Calculated properties

In₄GaAs₂Sb₃ (010) surface (Imm2), thickness t = 8.9 Å | HSE | calculated smallest direct gap: 0.877 eV
Gd2S3-type scandia (100) surface, thickness t = 8.4 Å | GGA-PBEsol | surface energy: 0.73 J/m2
Ti₂Ta₂Zn (010) surface (Fmmm), thickness t = 6.5 Å | GGA-PBEsol | surface energy: 2.07 J/m2
TaW2B4 (Immm), (010) surface, 8.0 Å film | GGA-PBEsol | density of states within about 0.2 eV of the Fermi level: 0.470 states/eV per atom
μ-Ta₇Ni₆ (10-11) surface, thickness t = 12.5 Å | r²SCAN | work function: 4.34 eV
Fe₄Pd₅ (I4/mmm) | HSE12 | calculated band gap: 0.00 eV
CoCl3 (P-31m), sheet, 4 layers | HISS | electron affinity: 4.86 eV
CaRuNiSi₂ (I-4m2) | r²SCAN | lattice constant a: 3.973 Å | lattice constant c: 10.07 Å | density: 5.345 g/cm³ | mean distance to the nearest neighbour: 2.487 Å | shortest distance between two atoms: 2.336 Å
Ti5Ta5W2 (C2/m), Sc substituting for Ta (site 1 of 3), 1 in 15 | r²SCAN | lattice constant a: 13.80 Å | lattice constant b: 4.597 Å | lattice constant c: 7.965 Å | mean distance from the doped site to its 8 nearest neighbours: 2.898 Å | change in volume per atom: 0.677 %
alpha-La₂W₂O₉, P on the O site (P_O) (site 7 of 9), site fraction 1/18 | r²SCAN | net spin moment of the cell: 1 μB | largest spin moment on one atom: 0.445 μB
SrS3 (Aea2), (100) surface, 13.5 Å film | r²SCAN | electron affinity: 3.24 eV
Sc₂HfIr₂ (P-3m1) | LDA | calculated band gap: 0.00 eV
In₂BiSe₃S (C2/m) | LDA | density of states within about 0.4 eV of the Fermi level: 0.249 states/eV per atom
Sc5SiS4 (I4/m), (110) surface, 11.6 Å film | HSE | work function: 2.54 eV
PbHfO3 (R3c), Al substituting for Pb, 1 in 6 | r²SCAN | substitution energy: -0.41 eV
WPd4 (I4/m), (001) surface, 7.6 Å film | r²SCAN | mean distance to the nearest neighbour: 2.622 Å | distance between the film's outermost nuclei: 5.832 Å | shortest distance between two atoms: 2.549 Å